DFT results

DFT (PBE) gives TiZrLaKO6 [#10] a K-site bond length averaged over the 8 nearest neighbours of 2.832 Å.